CHCHCHCCCHO adsorbed on Ru(10-11); rev-vdW-DF2; shortest C–Ru bond length between adsorbate and surface 2.06 angstrom; shortest O–Ru bond length between adsorbate and surface 2.07 angstrom; longest carbon-carbon bond length in the adsorbate 1.46 angstrom; C-O bond length of the adsorbed species 1.29 angstrom